First-principles data

Cd2(CN2)F2 (P2/m, monoclinic) by PBEsol, fully quasi-harmonic -> mean linear thermal expansion at 300 K in the full quasi-harmonic approximation by PBEsol 11.0 10⁻⁶/K
YB4 (P4/mbm) by PBEsol -> mean linear thermal expansion at 300 K in the full quasi-harmonic approximation by PBEsol 5.7 10⁻⁶/K, share of the positive part of the expansion at 300 K that modes with a negative Grüneisen parameter cancel, by PBEsol 0.0 %; vs expt.: linear thermal expansion coefficient = 7.68 10⁻⁶/K (ceramic, 293 to 1273 K, quasi-isotropic mean, pressed and sintered)